* reaction Pt(CH3)3Cp(g) + 16 N2O(g) → Pt(s) + 8 CO2(g) + 7 H2(g) + 16 N2(g): ωB97M-V with measured sublimation enthalpies (remark: this method missed its lab check) ΔHr at 298 K -49.28 eV
* W deposition via WBr5(g) + 5/2 BH3(g) → W(s) + 5/2 BHBr2(g) + 5/2 H2(g): ωB97M-V with measured sublimation enthalpies (remark: this method missed its lab check) ΔHr at 298 K -3.75 eV